Formula, Symmetry, Method, Effective mass of electrons [m0]
Ag2LiSbCl6, R3, r²SCAN, 1.40